## MnFeGe (Pmmn), at 6 GPa
HSE06 hybrid DFT results
calculated VBM–CBM gap: 0.00 eV

## Ti2CrCoPt2Al2 (P-4m2)
DFT (PBEsol) results
calculated VBM–CBM gap: 0.00 eV